Crystal & Case & Functional & Result \\
\hline
Si(111):Br & reaction H2(g) + Br* → H* + HBr(g) (exchange with a surface group; the two bonds swap partners) at a surface Si atom, A = 1.15 nm² per surface cell & r2SCAN+rVV10 & zero-point correction to the activation barrier (from the adsorbed state) -0.09 eV; zero-point correction to the transition-state energy (relative to the separated reactants) 0.06 eV; zero-point correction to the reaction energy (from the separated reactants to the separated products) 0.07 eV \\
H-covered, 2×2-reconstructed InP(001) surface & reaction Al(CH3)3(g) + H* → Al(CH3)2* + CH4(g) (exchange with a surface group; the molecule's C atom bonds to the surface group's H atom, and the rest of the molecule stays on the surface) at a surface P atom, 1 H/dimer, cell area 1.39 nm² & r2SCAN+rVV10 & zero-point correction to the activation barrier (from the adsorbed state) -0.05 eV; zero-point correction to the transition-state energy (relative to the separated reactants) -0.01 eV; zero-point correction to the adsorption energy before reaction 0.04 eV; zero-point correction to the reaction energy (from the separated reactants to the separated products) 0.08 eV \\